Calculated properties

Compound; Space group; Case; Method; net magnetization [μ_B/atom]
Ge₂VSbTe₅; #156; (0001)-plane biaxial strain: -1.5%; rev-vdW-DF2; 0.23